Simulation summary

Fe1 Mn1 Te4 in #10 by r2SCAN+rVV10 → mean Bader effective charge Q_B of Mn 0.85 e, mean Bader effective charge Q_B of Fe 0.56 e, mean Bader effective charge Q_B of Te -0.35 e
S1 Sr2 Te1 in #166 by r2SCAN+rVV10 → mean Bader effective charge Q_B of Sr 1.50 e, mean Bader effective charge Q_B of Te -1.46 e, mean Bader effective charge Q_B of S -1.54 e